{"formula": "Sc2GaAs", "sg": "#63", "xc": "r2SCAN", "formation energy [eV/atom]": -1.13}
{"formula": "LuCoSi", "sg": "Pnma", "xc": "r2SCAN", "formation energy [eV/atom]": -0.71}
{"formula": "V4Cr5Al", "sg": "#123", "xc": "r2SCAN", "formation energy [eV/atom]": -0.02}
{"formula": "MgRu2Ge2", "sg": "#127", "xc": "r2SCAN", "formation energy [eV/atom]": -0.25}
{"formula": "Li3Mg5GeBi3", "sg": "#160", "xc": "r2SCAN+rVV10", "formation energy [eV/atom]": -0.46}
{"formula": "KSrZn2F8", "sg": "#82", "xc": "r2SCAN", "formation energy [eV/atom]": -2.81}
{"formula": "LaSc2Zr", "sg": "#123", "xc": "r2SCAN", "formation energy [eV/atom]": 0.08}
{"formula": "Rb3Sr3IO8", "sg": "#166", "xc": "r2SCAN", "formation energy [eV/atom]": -1.90}
{"formula": "Hf2Rh3Zn", "sg": "#164", "xc": "r2SCAN", "formation energy [eV/atom]": -0.88}
{"formula": "Ce2US6", "sg": "Immm", "xc": "r2SCAN", "formation energy [eV/atom]": -1.96}
{"formula": "CaY2Ru", "sg": "#123", "xc": "r2SCAN", "formation energy [eV/atom]": -0.21}
{"formula": "PdTe2", "sg": "#205", "measured": "PdTe2 (P-3m1): formation enthalpy = -75.75 kJ/mol (298.15 K, solution calorimetry)", "xc": "r2SCAN", "formation energy [eV/atom]": -0.29}
{"formula": "C16H8Br6IS12", "sg": "#2", "xc": "r2SCAN+rVV10", "formation energy [eV/atom]": 0.15}
{"formula": "Er7Ni2Te2", "sg": "#44", "xc": "r2SCAN", "formation energy [eV/atom]": -0.76}
{"formula": "YMn6Ga2Sn4", "sg": "#191", "xc": "r2SCAN", "formation energy [eV/atom]": -0.24}
{"formula": "Ta12P7", "sg": "#174", "xc": "r2SCAN", "formation energy [eV/atom]": -0.81}